DFT results

Si DB (N_3 back-bonds) with added F near the Si3N4/GaN(1-100) interface, 4.5 Å into the amorphous Si3N4 from interface 1
functional: HISS
remark: one site in one model; the site was built around H, so may be tight; a lower structure may be missing; not checked against measurements
passivation reaction energy relative to F2 molecules, with the Fermi level at GaN midgap (negative if exothermic): -4.05 eV
energy of passivation by HF with release of 1/2 H2 (exothermic if negative), Fermi level at mid-gap of GaN: -1.01 eV

F-decorated V_O near the interface between Al2O3 and cation-terminated In0.5Ga0.5As(001), 0.1 Å into the In0.5Ga0.5As from interface 1, the upper cation-terminated (001) face of In0.5Ga0.5As against Al2O3
functional: HSE
remark: one site in one model; includes a wider rearrangement of the stack; not checked against measurements
passivation reaction energy relative to F2 molecules, with the Fermi level at In0.5Ga0.5As midgap (negative if exothermic): -3.81 eV
energy of passivation by HF with release of 1/2 H2 (exothermic if negative), Fermi level at mid-gap of In0.5Ga0.5As: -0.91 eV